DFT results

tetragonal ClOY (space group P4/nmm), +3% equibiaxial strain in (001), other strain components zero by GGA-PBEsol → mean electron mass 0.88 electron masses